Task: estimate the PBE0 result for cadmium incorporated on the gallium sublattice in GaAl3N3P [Pm, monoclinic] (on 1 of 4 sublattice sites) (remark: doubtful).
Answer: computed largest spacing between adjacent energy levels near the Fermi level 1.087 eV, total spin moment per cell 0.000 μ_B and max. atomic spin moment ms 0.000 μ_B

Q: What does PET-MAD-S 1.6 (machine-learned potential) give for In3Se4 [Fd-3m, cubic]?
A: The atomic volume is 27.7 A^3/atom.

Task: estimate the DFT (r2SCAN) result for Mn2Fe4PdPtCo4 [C2/m, monoclinic].
Answer: atomic volume 12.7 A^3/atom

Q: What does AM05 give for CdZn3S3Te [Cm, monoclinic]?
A: The computed largest spacing between adjacent energy levels near the Fermi level is 0.276 eV and the computed E_gap (HOMO-LUMO) is 0.276 eV.

Task: estimate the OFR2 result for NiAu4Cu2 [I4/mmm, tetragonal].
Answer: DOS near EF (about ±0.4 eV) 0.479 states/eV per atom

Task: estimate the r²SCAN+rVV10 result for ordered Cr3Sn0.25Si0.75 [Fm-3, cubic].
Answer: E_f -0.01 eV atom⁻¹

Task: estimate the DFT (PBEsol) result for arsenic incorporated on the antimony sublattice in ordered AlP0.5Sb0.5 [I-42d, tetragonal] (on 1 of 16 sublattice sites).
Answer: substitution energy -0.60 eV

Q: What does DFT (PBEsol) give for Fe2Co7Al3 [Immm, orthorhombic]?
A: The bulk modulus is 206 GPa.

Q: What does DFT (r2SCAN) give for the (11-20) face of Pd6AuIn8 [R-3, rhombohedral] (7.8 Å thick layer)?
A: The work function φ is 4.44 eV.

Task: estimate the DFT (r2SCAN) result for Ca6AlFeO2 [Fm-3m, cubic].
Answer: E_f -1.13 eV atom⁻¹

Task: estimate the HISS result for YCo2P2 [P-3m1].
Answer: DOS near EF (about ±0.4 eV) 0.417 states/eV per atom

Task: estimate the DFT (PBEsol) result for the (100) face of Ag2Al2SSe3 [C2, monoclinic] (10.8 Å thick layer).
Answer: surface formation energy 0.75 J/m^2